{"compound": "bare Ta(110)", "system": "surface Ta atom (bonded to 2 H and 10 Ta, and to Si of the adsorbate; 0.1 Å above the adsorbate-free surface's top heavy atom) beside reacted SiH4 (split into SiH (on Ta) and 3 × H (on Ta)), coverage 0.81 per nm²", "method": "RPBE ΔSCF on r²SCAN+rVV10 geometries", "remark": "its lab check passed, but had no case like this; other products may be lower", "Ta 4f7/2 core-level binding energy (CLBE, Fermi-level reference, aligned to one measured peak) [eV]": 22.29, "Ta 4f7/2 chemical shift referenced to the substrate's own Ta 4f7/2 line [eV]": 0.73}